Calculated properties

According to rev-vdW-DF2, W4S3Se3Te2 (P3m1) has an electron band mass of 0.43 m_0.
According to GGA-PBE, S₂ScTl (#194) (+1.2% biaxial strain in the (10-10) plane) (remark: doubtful) has an electron band mass of 1.78 m_0.